Calculated properties

PET-MAD-S 1.6 (machine-learned potential) predicts that AgI6K2Y [R3, #146] has a frequency of the lowest Γ-point optical mode (negative values denote imaginary frequencies) of 21.56 cm^-1.